Calculated properties

Mg$_{2}$Ga [R32, rhombohedral] by DFT (r2SCAN) (remark: doubtful) => density of states within about 0.4 eV of the Fermi level 0.333 states/eV per atom
Be4SbAsN6 [Cm] by v2-sregTM => hole mass (harmonic mean over directions) 0.694 m_e